First-principles data

Calculations on a surface Ir atom (bonded to 9 Ir, and to C and Ru of the adsorbate; level with the adsorbate-free surface's top heavy atom) beside reacted Ru(EtCp)2 (split into C14H17Ru (on Ir) and H (on Ir)) on uncovered (111) face of iridium (coverage 0.98 per nm²) with PBEsol ΔSCF on r2SCAN+rVV10 geometries (remark: its lab check passed, but had no case like this; other products may be lower) yield an Ir 4f7/2 binding energy (referenced to the Fermi level, calibrated to one measured line) of 60.64 eV and a XPS chemical shift of Ir 4f7/2 from the substrate component of -0.17 eV.